Computed values

Mg impurity in the Σ5 (001) twist GB of bcc Mo, one solute atom per 0.99 nm²
functional: RPBE
remark: only its sign in r2SCAN was checked against measurements
Rice-Wang change in cleavage work per impurity atom (negative when embrittling), impurity at its minimum-energy site on either cleaved surface: -1.70 eV